r2SCAN+rVV10 predicts that one Kr atom in Ga2O3 in non-crystalline form (deepest energy well in a single cell, centered 0.7 Å from the closest atom of the undisturbed matrix, with a closest contact of 2.74 Å between Kr and O) (remark: not checked against measurements; a learned potential made the glass; bonds of the glass change) has a solution energy (from the free gas, negative if bound) of 1.58 eV and a zero-point correction to the solution energy of 0.02 eV.
r²SCAN gives HfOsGe [P-62m, hexagonal] (remark: not checked against measurements; the lattice has imaginary phonons at 295 K in one or more functionals) a ballistic conductance per area (across the (0001) plane) of 0.754 ×10¹⁵ S/m², a ballistic conductance per area (across the (10-10) plane) of 0.234 ×10¹⁵ S/m², a ballistic conductance per area (across the (11-20) plane) of 0.233 ×10¹⁵ S/m², a ballistic conductance per area (across the (10-11) plane) of 0.657 ×10¹⁵ S/m² and a ballistic conductance per area (mean over all planes) of 0.468 ×10¹⁵ S/m².
PBE0-D3(BJ)/SMD//B3LYP-D4 gives Si–Si oxidation by ClO⁻(aq) in silicon modeled as the SiH2(OH)-SiH3 cluster (microsolvated by 3 additional H2O, etchant at 1 M, multistep oxidative route, not the lowest identified) (remark: this method missed its lab check; only the oxidant's O transfer was searched, and its Cl transfer may be much faster) a Gibbs energy barrier at 25 °C (largest rise from the reactants or any minimum reached first) of 39.9 kJ/mol.
HSE predicts that Ni on the Zr site (Ni_Zr) in m-ZrO2 (charge +1, spin 1/2, about C1 symmetry, nucleus: O with 1 Ni at 1.87 Å and 3 Zr at 2.19 to 2.32 Å, 3.8 Å from the atom with the most spin) (remark: a lower, rearranged state exists) has a principal ¹⁷O hyperfine value (smallest in size) of 3.35 MHz, a principal ¹⁷O hyperfine value (middle in size) of 3.94 MHz, a principal ¹⁷O hyperfine value (largest in size) of 10.0 MHz and a core-polarization part of the isotropic ¹⁷O hyperfine coupling of -1.65 MHz.
optB86b-vdW on r2SCAN geometries gives Cr diffusion by exchange with a vacancy in HfC [Fm-3m, cubic] (occupying the Hf lattice site, associated with a missing Hf atom) (remark: the same calculation in r2SCAN missed its lab check; a lower path may be missing) an activation energy of diffusion at a fixed vacancy concentration of 3.75 eV.
HSE06-D3(BJ) on r2SCAN+rVV10 geometries predicts that a bilayer of α-In2Se3-type Ga2Te3 (fourfold side up) on α-In2Se3-type Ga2Te3 (fourfold side down) in AbBcA CaBbC stacking (stacking order: bottom → top, anions: uppercase) (remark: not checked against measurements; a layer's own planes slip at some shifts, so it may keep its form only by symmetry; rough at this method's coarser settings; sensitive to the layer spacing, which this method didn't relax) has an energy relative to AbBcA BcAaB stacking of 39.34 meV per unit cell.
r²SCAN gives complex of one oxygen vacancy and 2 fluorine atoms near the a-La2O3/a-HfO2 interface (z = 0.5 Å into amorphous HfO2, with z = 0 at interface 1) (remark: one site in one model; the glass itself may hold the carrier; includes a wider rearrangement of the stack; involves a charge at which the stack's own anions bond to each other; its depth differs with its charge; the same calculation in HSE06 missed its lab check) a transition level above valence band of amorphous La2O3 (+3/+2) of 0.30 eV and a transition level above valence band of amorphous La2O3 (+2/0) of 0.48 eV.
r2SCAN+rVV10 gives the reaction Ga-O-H* + ZrCl4 → Ga-O-ZrCl3* + HCl (next cycle's ligand exchange; following O-H* + GaMe3 → O-GaMe2* + CH4 and then O-GaMe2* + H2O → O-GaMe(OH)* + CH4 and then O-GaMe(OH)* + H2O → O-Ga(OH)2* + CH4; the grafted Ga is bonded to one O and one OH of the surface) on α-cristobalite SiO2(101) with a single-silanol density of 4.9 nm⁻² (cell area 1.63 nm²) (remark: the starting surface has a lower form) a zero-point correction to the activation barrier (from the adsorbed state) of -0.10 eV, a zero-point correction to the transition-state energy (relative to the separated reactants) of -0.08 eV, a zero-point correction to the adsorption energy before reaction of 0.02 eV and a zero-point correction to the reaction energy (from the separated reactants to the separated products) of -0.10 eV.
PBEsol with a finer k-mesh on r2SCAN+rVV10 geometries gives a short-circuited LaNiO3(001)/wurtzite GaN(0001)/LaNiO3(001) capacitor with LaO-terminated electrodes (8 cation monolayers thick, cubic perovskite LaNiO3 strained to fit the film, single domain) (remark: the same calculation in r2SCAN+rVV10 missed its lab check; an electrode reconstructed; an interface reacted; includes any change in the interface's bonding) a change in the electron barrier on polarization switching (pointing away from the electrode minus toward it) of 0.89 eV.
RPBE//rev-vdW-DF2 gives the reaction Pt(CH3)3Cp(g) + (CH3)3CNH2(g) → Pt(s) + CH3C(CH2)NH2(g) + 9/2 C2H4(g) (remark: this method missed its lab check, putting depositions too far uphill) an electronic reaction energy of 1.15 eV, a reaction free energy with each gas at 1 bar (200 °C) of -1.68 eV, a reaction free energy with each gas at 1 bar (300 °C) of -2.22 eV and a reaction free energy with each gas at 1 bar (400 °C) of -2.75 eV.
r²SCAN predicts that a Ga atom (bonded to 4 O; 3.03 Å from the defect) at an O vacancy (charge 0; the missing O was bonded to 1 Ga and 3 Zn; nearest metals Zn at 1.4 Å, Zn at 1.8 Å, Zn at 1.9 Å, Ga at 3.0 Å and Zn at 3.4 Å) in amorphous oxide of Ga and Zn in the atomic ratio 1:5 (remark: such values missed their lab check; a learned potential made the glass; includes a lasting rearrangement of the glass) has a quadrupole coupling C_Q of ⁷¹Ga of 26.0 MHz and a field-gradient asymmetry η of 0.29.
r²SCAN predicts that an O atom (bonded to 1 In, 1 Ga and 1 Zn at 1.82 to 2.11 Å) in amorphous multicomponent oxide with In, Ga and Zn cations in a mole ratio of 1:4:1 (quenched sample no. 4, free of defects) (remark: such values missed their lab check; a learned potential made the glass) has a quadrupole coupling C_Q of ¹⁷O of 6.25 MHz and a field-gradient asymmetry η of 0.20.
r2SCAN on HSE06 geometries predicts that a pair made of Y on the Hf site and N on the O site (Y_Hf–N_O) in hafnon (HfSiO4) (charge 0, spin 1, about Cs symmetry, nucleus: N with 1 Si at 1.77 Å, 1 Hf at 2.23 Å and 1 Y at 2.68 Å, part of the defect and with the most spin) (remark: in a test radical the isotropic part was over 25% off the all-electron value) has an isotropic ¹⁴N hyperfine coupling a of 44.0 MHz and an axial ¹⁴N hyperfine coupling b (A∥ = a + 2b) of -20.4 MHz.
transition-state theory on r2SCAN+rVV10 predicts that the reaction SiH3CH3(g) + H* → SiH2CH3* + H2(g) (exchange with a surface group; the two bonds swap partners) at a surface Ge atom on H-covered Ge(111) (1.25 nm² cell) (remark: not checked against measurements) has a log10 of the rate of crossing the barrier in s⁻¹ (from the gas at 1 Torr, per free site, 300 °C) of -16.0, a log10 of the rate of crossing the barrier in s⁻¹ (from the gas at 1 Torr, per free site, 400 °C) of -13.1 and a log10 of the rate of crossing the barrier in s⁻¹ (from the gas at 1 Torr, per free site, 500 °C) of -11.1.
HSE06-D3(BJ)//r2SCAN+rVV10 with a ωB97M-V cluster correction gives the reaction O-H* + InMe3 → O-InMe2* + CH4 (first ligand exchange) on 4H-SiC(0001), with one OH on each top Si atom (0.98 nm² cell) (remark: r2SCAN+rVV10 missed its lab check on barriers; on the hexagonally stacked one of this polytype's two terraces) an activation barrier (from the adsorbed state) of 0.66 eV, a transition-state energy (relative to the separated reactants) of -0.04 eV, a reverse barrier (from the adsorbed products) of 1.91 eV and an overall barrier (largest rise from any state to a later one, desorption included) of 0.66 eV.
HSE06 on r2SCAN geometries gives an O atom (bonded to 1 Ga and 3 Zn; 3.22 Å from the defect) at an O vacancy (charge 0; the missing O was bonded to 1 Ga and 2 Zn; nearest metals Ga at 1.5 Å, Zn at 1.6 Å, Zn at 1.7 Å, Zn at 3.5 Å and Zn at 3.6 Å) in amorphous oxide of Ga and Zn in the atomic ratio 1:1 (remark: such values missed their lab check; a learned potential made the glass) a quadrupole coupling C_Q of ¹⁷O of 3.75 MHz.
r²SCAN predicts that Pt_i in amorphous HfO2 (charge state +4, E_F at midgap, averaged over the lowest-energy site of each cell) (remark: not checked against measurements; a learned potential made the glass; the glass settled further in some cells) has a solution energy (against bulk Pt) of 5.88 eV and a solution energy (against a free Pt atom) of 0.21 eV.
DD-r2SCAN predicts that a vacancy of O next to a vacancy of Zn in wurtzite ZnO [P63mc] (net spin 1 μB at charge +1 and 0 μB at charge 0) has a mass-weighted displacement ΔQ between the charge states (+1/0) of 2.77 amu^½ Å and a largest displacement of an atom between the charge states (+1/0) of 0.17 Å.
optB88-vdW//rev-vdW-DF2 gives the reaction Ni(iPr-amd)2* → Ni(CH3CH(CH3)NC(CH2)NCH(CH3)CH3)(iPr-amd)* + H* on Ni/Si-terminated NiSi(111) precovered with 3.9 Cl per nm² (1.54 nm² cell, iPr-amd: N,N'-diisopropylacetamidinate) (remark: the same calculation in rev-vdW-DF2 missed its lab check on clean surfaces' barriers; the saddle has no imaginary mode on a rigid slab; the surface itself rearranges; the layer rearranges into a higher form than its reference, and a lower one may exist; the search may have missed a lower arrangement of the layer) an energy of the transition state relative to the gas-phase reactant of -1.13 eV.
ωB97M(2) with measured sublimation enthalpies gives the reaction 4 TiCpCl3(g) + 30 H2(g) → Ti(s) + 3 TiCl4(g) + 20 CH4(g) (remark: the same calculation in ωB97M-V missed its lab check) a reaction enthalpy at 298 K of -16.41 eV.
rev-vdW-DF2//r2SCAN+rVV10 predicts that the reaction NMe2* → MeN=CH2* + H* (ligand's decomposition on a metal; following HNMe2 → NMe2* + H) on bare Ta(110) (1.23 nm² cell) (remark: other bonds change too; the saddle may be that of another motion; the starting surface has a lower form) has a reverse barrier of 2.66 eV.
GGA-PBEsol gives interstitial-type F defect in an electrode/dielectric/electrode stack of Ru(0001) and amorphous Al2O3 (within the electrode, d = 3.5 Å from interface 2, 10.5×10¹³ cm^-2) (remark: one site in one model) a Bader charge of the F atom of -0.67 e.
ωB97M-V//ωB97X-D3(BJ) gives the gas-phase ligand exchange TaCp(CO)4 + AlCl3 → TaCl(CO)4 + AlCpCl2 (remark: not checked against measurements) a transition-state enthalpy at 298 K (relative to the separated reactants, singlet path, step 1 of 2) of 63.6 kJ/mol.
r2SCAN+rVV10 predicts that an orthorhombic (Pca2_1) Hf0.5Zr0.5O2(001) ferroelectric capacitor with Ti-terminated TiN(111) electrodes at zero bias (8 cation planes thick, ordered alloy, rock-salt TiN strained to fit the film, single domain, polarization counted from cubic fluorite) (remark: not checked against measurements) has a lower principal strain of the electrode to fit the film (positive if tensile) of 1.2 % and a higher principal strain of the electrode to fit the film (positive if tensile) of 1.4 %.
r2SCAN+rVV10 with HSE06 band edges gives an Au interstitial (Au_i) in Ge4SeS3 [P-1, triclinic] (chemically ordered alloy) (remark: a lower state may be missing; such peaks were too low in GaN) an emission peak if radiative (hole capture at charge -1) of 0.57 eV.
CCSD(T)//ωB97X-D3(BJ) gives the gas-phase dissociation NbF4(NHMe) → NbF3(NHMe) + F (remark: not checked against measurements) a bond dissociation energy at 0 K of 5.45 eV.
PBEsol ΔSCF on r2SCAN+rVV10 geometries gives a C atom (in C6H18N3Si; bonded to 3 H and N; C-N 1.49 Å) of reacted SiH(NMe2)3 (split into C6H18N3Si (on N and Si) and H (on N)) on pristine (0001) facet of β-phase Si3N4 (θ = 0.67 nm⁻²) (remark: not checked against measurements; the surface is metastable, as it has a lower form; other products may be lower) a core-level C 1s binding-energy shift (relative to C bonded to 3 H and N in gaseous SiH(NMe2)3) of -0.60 eV.
optB86b-vdW gives a parallel bilayer of H-WTe2 on HfS2 midway between AbC AbA and AbC BcB stacking (sites lettered from the bottom, anions in capitals, strained to a common lattice) (remark: not checked against measurements; rough, as the gap is nearly or fully closed; sensitive to the choice of valence shells) an energy relative to AbC AbA stacking of 20.89 meV per unit cell and an interlayer spacing between the facing atomic planes of 3.313 Å.
r²SCAN gives an O atom (bonded to 1 In and 3 Zn; to 4 Zn without the defect; 2.74 Å from the defect) at interstitial H (charge -1; as H on metal; nearest metals Zn at 1.6 Å, In at 2.2 Å, Zn at 2.4 Å, In at 3.1 Å and Zn at 3.1 Å) in amorphous oxide of In and Zn in the atomic ratio 1:2 (remark: such values missed their lab check; a learned potential made the glass; usually not the lowest form at this charge) a quadrupole coupling C_Q of ¹⁷O of 3.35 MHz and a field-gradient asymmetry η of 0.72.
rev-vdW-DF2 predicts that the dissociation of adsorbed H2O2 into 2 adsorbed OH on Rh(111) with 3.0 preadsorbed PF3 per nm² (supercell area of 1.01 nm²) (remark: this method missed its lab check on clean surfaces' barriers; any barrier to entering the layer is left out) has an energy of the transition state relative to the gas-phase reactant of -0.59 eV.
r²SCAN predicts that a Ga vacancy near the interface of pseudomorphic Al0.5Ga0.5N on GaN(0001) (4.2 Å into the GaN from interface 2, the N face, (000-1), of GaN against Al0.5Ga0.5N, at a site bonded to 4 N) (remark: one site in one model; the same calculation in HSE06 missed its lab check) has an effective correlation energy U (charge -1) of 0.41 eV and an effective correlation energy U (charge -2) of 0.42 eV.
r²SCAN gives an O atom (bonded to 2 In and 1 Ga at 1.85 to 2.13 Å) (the higher in coupling of 2 such) in amorphous oxide of In and Ga in the atomic ratio 3:1 (quenched sample no. 6, free of defects) (remark: such values missed their lab check; a learned potential made the glass) a quadrupole coupling C_Q of ¹⁷O of 5.27 MHz and a field-gradient asymmetry η of 0.43.